{"compound": "Ta₈Nb₃", "space_group": "No. 12", "method": "r²SCAN", "density of states within about 0.4 eV of the Fermi energy [states/eV per atom]": 1.305}